Calculations on trigonal TiCr2CN2 (P3m1, No. 156) with hybrid DFT (HSE06) (remark: doubtful) yield a shear modulus (Hill average) of 202.7 GPa, a Young's modulus (Hill average) of 497.3 GPa, an elastic constant C11 of 545.2 GPa, an elastic constant C12 of 194.0 GPa, an elastic constant C13 of 97.68 GPa and an elastic constant C33 of 892.1 GPa.
With HISS, we obtain for tetragonal Ba3Ti2S7 (I4/mmm, No. 139) (pressurized to 1 GPa) (remark: doubtful) a theoretical smallest direct gap of 1.127 eV.
With DFT (PBEsol), we obtain for tetragonal Co3CuAl2 (P4mm, No. 99) (biaxially strained by -1.5% in the (001) plane) a strain normal to the (001) plane of 2.267 %.
With DFT (LDA), we obtain for rhombohedral AlBN2 (R3m, No. 160) a theoretical band gap of 2.90 eV.